According to PBEsol, orthorhombic Cu3PSb (space group Pmm2) has a formation enthalpy of 0.06 eV/atom.

At the r2SCAN level, monoclinic titanium orthosilicate (space group P2) (remark: doubtful: it includes the strain energy of another functional's geometry) shows a formation enthalpy of -3.13 eV/atom.